Computed values

When Ba₆SeS₄ (C2/m, No. 12) is calculated with SOGGA11, the ΔE_mix vs. C2/m Ba₆S₅ and C2/m Ba₆Se₅ is 2.924 meV per atom.